Simulation summary

r²SCAN+rVV10 run on Mg₂GaAl₃O₈ in R3m, #160, N at the O position (next to 3 Al and 1 Mg), 1 of 32 replaced finished: net magnetic moment of the simulation cell (spin only) = 1 μB, max. atomic spin moment ms = 0.605 μB
HISS run on CaLaFe2O6 in Pmn21, Y substituting for La, 1 in 4 finished: net magnetic moment of the simulation cell (spin only) = 36 μB, max. atomic spin moment ms = 4.005 μB